DFT results

PET-OMat-S (machine-learned potential) gives I incorporated on the Te sublattice (3-fold site) in a sheet of GeBi₂Te₄ (on 1 of 16 sublattice sites) a substitutional energy of -0.14 eV. DFT-PBE gives P incorporated on the Si sublattice (site 6 of 8) in ordered Ge₀.₂Si₀.₈ [Cm, monoclinic] (on 1 of 24 sublattice sites) a substitutional energy of 0.32 eV.